AlGaInYN4 in Cm, #8 by HSE06@PBE → calculated band gap Eg 2.3 eV